According to r2SCAN+rVV10 with HSE06 band edges, tetragonal BaTiO₃(100) contacted by cubic Pt(100) (remark: this method failed a lab check: a barrier's change between two metals on one substrate) has an electron barrier of 0.432 eV and a hole barrier of 2.85 eV.
According to r2SCAN+rVV10 with HSE06 band edges, Im-3m Cr(111) on R-3m YOF(0001) (remark: this method failed a lab check: a barrier's change between two metals on one substrate) has an electron barrier of 2.19 eV and a hole barrier of 4.47 eV.